Simulation summary

At the RPBE//r2SCAN+rVV10 level, the etch step H(g) → H (on the site's neighbour Si), with the surface's Si-Si parted (the first reaction of H• near the Si-Si back bond of (*Si)2(*SiH)SiH; biaxially strained by -2%) on H-Si(100) surface (2×1, 1 H on each dimer atom) (1.14 nm² cell) (remark: not checked against measurements) shows an energy of reaction (infinitely separated reactants to product) of -0.87 eV.
At the ωB97X-D3(BJ) level, the reaction of Sn(CH3)Cl3 with HCl to form SnCl4 and CH4 in the gas phase shows an entropy of activation at 298 K with respect to the free reactants (singlet channel, 1 bar standard state) of -149.4 J/(mol K) and a vibrational zero-point component of Δ‡H on the singlet PES referenced to the separated reactants of -1.1 kJ mol⁻¹.
At the r2SCAN level, a Ga atom (bonded to 4 O; 2.87 Å from the defect) at interstitial H (charge -1; as a hydroxyl; nearest metals Ga at 2.4 Å, In at 2.8 Å, Ga at 2.9 Å, Ga at 3.1 Å and Ga at 3.4 Å) in non-crystalline In-Ga oxide of metal composition In:Ga = 1:2 (remark: not checked against measurements; a learned potential made the glass; metals trap two of the electrons, and in HSE06 such forms are almost never as stable as charge +1; without the cell's charged background, about 0.2 eV higher per unit of positive charge; with the core hole its sign may differ) shows an initial-state gallium 1s core-electron binding energy minus its mean value in the film without defects of -0.12 eV and a Ga 1s binding energy shift in the initial-state approximation, relative to the same atom without the defect of 0.14 eV.
At the r2SCAN on HSE06 geometries level, the W_In defect in monoclinic InGaZnO4 (P2/m, no. 10) (Ga and Zn ordered in rows, charge +2, spin 1/2, on the In site with 6 O at a mean 2.19 Å, about Ci symmetry) (remark: sensitive to the k-mesh) shows a sum of Ga atomic spin populations of 0.01 electrons, a sum of In atomic spin populations of 0.04 electrons, a sum of O atomic spin populations of 0.21 electrons, a sum of W atomic spin populations of 0.74 electrons and a sum of Zn atomic spin populations of 0.00 electrons.